Computed values

orthorhombic Sc8Ru2In (#44)
functional: r2SCAN
permittivity at 633 nm (ε1): 5.3
permittivity at 633 nm (ε2): 22

rhombohedral ZnSn2Bi (#160)
functional: r2SCAN+rVV10
volume: 27 Å³/atom

monoclinic Li2Cr2PaO7 (#8)
functional: r2SCAN+U
energy above hull: 122 meV/atom
density: 5.84 g/cm³
formation energy with spin-orbit coupling: -2.689 eV/atom

monoclinic RbLi2(IO3)3 (#14)
functional: r2SCAN
electron mass (along b): 3.8 m_e
electron mass (at 19° from [10−1]): 4.8 m_e
electron mass (along [101]): 10 m_e

Rb2BeTiSe4 (Fddd)
functional: r2SCAN+rVV10
electron mass (along a): 0.86 m_e
electron mass (along c): 3.4 m_e
electron mass (along b): 3.7 m_e

orthorhombic Cs2Ce2Se5 (#64)
functional: r2SCAN+rVV10
energy above hull: 45 meV/atom
cohesive energy: 4.42 eV/atom
density: 5.56 g/cm³

monoclinic SrV3O8 (#12)
functional: r2SCAN+U
elastic constant (C44): 48.3 GPa
elastic constant (C55): 33.5 GPa
elastic constant (C66): 36.6 GPa
elastic constant (C15): -22.0 GPa
elastic constant (C25): -10.9 GPa
elastic constant (C35): -2.9 GPa

Hf3RhGe3 (C2/m)
functional: r2SCAN
mean Bader charge (Hf): 1.48 e
mean Bader charge (Rh): -1.15 e
mean Bader charge (Ge): -1.10 e

BaInOsO6 (P312)
functional: r2SCAN
mean Bader basin volume (Ba): 26.3 Å³
mean Bader basin volume (In): 12.1 Å³
mean Bader basin volume (Os): 9.6 Å³
mean Bader basin volume (O): 15.8 Å³

tetragonal LaRu4P3 (#123)
functional: r2SCAN
plasma frequency: 4.19 eV
rms Fermi velocity: 4.21 ×10⁵ m/s
resistivity times mean free path: 13.5 ×10⁻¹⁶ Ω m²
lowest plasma frequency: 3.78 eV
highest plasma frequency: 4.38 eV
resistivity times mean free path along best axis: 12.6 ×10⁻¹⁶ Ω m²

triclinic C5H9CuNO5 (#2)
functional: r2SCAN+rVV10
magnetic moment: 0.0 μB/atom

orthorhombic potassium dichloroargentate(I) (#63)
functional: HSE06
calculated band gap: 3.6 eV